DFT results

a bilayer of WSSe (S-W-Se from the bottom) on WSSe (Se-W-S from the bottom) in AbA BcB stacking, under a vertical pressure of 2 GPa, sites lettered from the bottom, anions in capitals
functional: r²SCAN+rVV10
remark: not checked against measurements
transferred electron density Δn (bottom layer → top layer): 3.26 ×10¹² cm⁻²